Computed values

NbB₃ [No. 166]
functional: HSE06
E_form: -0.4 eV/atom